We ran TASK on interstitial H near the interface of Al2O3 on Al0.25Ga0.75N(0001) (2.4 Å into the Al0.25Ga0.75N from interface 2, the N face, (000-1), of Al0.25Ga0.75N against Al2O3, bonded to 1 N at charge +1, bonded to 2 Al + 1 Ga at charge -1) (remark: one site in one model; a metastable level in HSE06; the same calculation in HSE06 missed its lab check) and found that its transition level above valence band of Al0.25Ga0.75N (0/-1) is 1.38 eV.
When O_i near the SiO2/Al0.25Ga0.75N interface, both polar faces of Al0.25Ga0.75N (0.5 Å into the amorphous SiO2 from interface 2, the N face, (000-1), of Al0.25Ga0.75N against SiO2, bonded to 1 Ga + 1 Si at charge +2, bonded to 1 Ga + 1 Si at charge -2) is calculated with TASK (remark: one site in one model; a metastable level in HSE06; includes a wider rearrangement of the stack; an unsure charge correction; its depth differs with its charge; the same calculation in HSE06 missed its lab check), the transition level above valence band of Al0.25Ga0.75N (-1/-2) is 0.19 eV.
We ran DFT-HSE06 on Ga_Si near the interface of the Si3N4-capped polar faces of Al0.25Ga0.75N (2.8 Å into the amorphous Si3N4 from interface 2, the N face, (000-1), of Al0.25Ga0.75N against Si3N4, at a site bonded to 4 N) (remark: one site in one model; involves a charge at which the stack's own anions bond to each other; not converged with the cell's size; this method missed its lab check) and found that its transition level above valence band of Al0.25Ga0.75N (+1/-1) is 1.84 eV, its transition level below conduction band of Al0.25Ga0.75N (+1/-1) is 1.88 eV, its transition level above valence band of amorphous Si3N4 (+1/-1) is 1.24 eV and its transition level below conduction band of amorphous Si3N4 (+1/-1) is 3.21 eV.